Computed values

At the PBEsol+D3(BJ) level, cubic MgZnGa4O8 (space group F-43m) shows a mean electron mass of 0.24 m_e.